Simulation summary

RPBE at r2SCAN's lattice gives S on O's site next to Sc on Hf's site in monoclinic HfO2 in P21/c (charge +3, at a 3-fold site of O, C1 symmetry) a mean S–O distance (defect S to 2 O neighbours) of 1.667 Å.